Computed values

Crystal; Symmetry; System; Theory; Remark; Result
Ga3BAs4; R3m; -; PBEsol; doubtful: the gap is so narrow that the bands may be crossed or inverted; calculated minimum direct band gap 0.024 eV
ZrTiPd2Sn2; P-4m2; at 6 GPa; PBEsol; -; calculated E_gap 0.52 eV
delafossite silver cobaltite; R-3m; -; BLYP; -; ΔE_f -0.85 eV atom⁻¹
LiScTe4; P2_1/c; shear strain of +1.5% between the [010] and [001] directions; MACE-MPA-0+D3(BJ) (machine-learned potential); -; "strain energy 0.292 meV per atom; shear stress 0.228 GPa"